{"compound": "amorphous SiO2 of low density", "system": "reaction Si-O + NH3 → Si-NH2 + H-O of one molecule with one Si-O bond, at one 1.63 Å bond picked as typical, with the attacked Si bonded to 4 O, and the leaving O to 2 Si at an angle of 136° to the bond", "method": "rev-vdW-DF2 on r2SCAN+rVV10 geometries", "remark": "barely checked against measurements; the glass is a bond-switching model; probably about 0.2 eV too low, to judge by coupled cluster on molecules", "transition state energy E_TS (referenced to the free gas and pristine glass) [eV]": 1.59, "E_a (from the molecule's lowest state next to the bond) [eV]": 1.54}